A magnesium interstitial in MgSeO$_{4}$ (Pnma, #62) was studied in r2SCAN with HSE06 band edges (remark: further charges may be stable), where its PL FWHM (300 K, hole capture, initial charge +1) equals 0.86 eV. Within r2SCAN with HSE06 band edges, Si on Ta's site in Sr3Ta6Si4O26 (P-62m) (remark: further charges may be stable) is found to have a full width at half maximum of the emission band at 300 K for electron capture at charge 0 of 0.82 eV. A potassium-site vacancy in trigonal K$_{2}$GeF$_{6}$ was studied in r2SCAN with HSE06 band edges (remark: further charges may be stable), where its full width at half maximum of the emission band at 300 K for electron capture at charge 0 equals 0.90 eV. Within r2SCAN with HSE06 band edges, a calcium-site vacancy in ordered Sr$_{0.5}$Ca$_{0.5}$O (I4$_{1}$/amd, #141) is found to have a full width at half maximum of the emission band at 300 K for electron capture at charge -1 of 0.57 eV. Within r2SCAN with HSE06 band edges, a bismuth-for-zirconium substitution in monoclinic ZrO$_{2}$ (remark: further charges may be stable) is found to have a full width at half maximum of the emission band at 300 K for electron capture at charge +1 of 0.67 eV. Within r2SCAN with HSE06 band edges, F vacancy in LiCaTmF6 (P42nm) (site 4c at 0.2 0.2 0.51) (remark: further charges may be stable) is found to have a PL FWHM (300 K, hole capture, initial charge 0) of 0.83 eV. A chlorine-for-sulfur substitution in sulvanite-type Cu$_{3}$TaS$_{4}$ (P-43m, #215) was studied in r2SCAN with HSE06 band edges, where its PL FWHM (300 K, hole capture, initial charge 0) equals 0.33 eV. Within r2SCAN+rVV10 with HSE06 band edges, a lanthanum-site vacancy in SrLaAsSe (R3m, #160) is found to have a full width at half maximum of the emission band at 300 K for electron capture at charge -2 of 0.28 eV. Within r2SCAN with HSE06 band edges, an aluminum-site vacancy in chalcopyrite Ga$_{0.5}$Al$_{0.5}$As (remark: further charges may be stable) is found to have a PL FWHM (300 K, hole capture, initial charge -3) of 0.20 eV. A nickel-for-arsenic substitution in CsAsSe$_{2}$ (Pbca, #61) was studied in r2SCAN+rVV10 with HSE06 band edges, where its full width at half maximum of the emission band at 300 K for electron capture at charge 0 equals 0.31 eV. Within r2SCAN+rVV10 with HSE06 band edges, an oxygen-site vacancy in alpha-V$_{2}$O$_{5}$ (crystallographic site 4e, x/a = 0.25, y/b = 0.1, z/c = 0.49) (remark: further charges may be stable) is found to have a PL FWHM (300 K, hole capture, initial charge +1) of 0.59 eV. A terbium-site vacancy in CsTbZnSe$_{3}$ (Cmcm, #63) was studied in r2SCAN+rVV10 with HSE06 band edges (remark: further charges may be stable), where its full width at half maximum of the emission band at 300 K for electron capture at charge -2 equals 0.37 eV.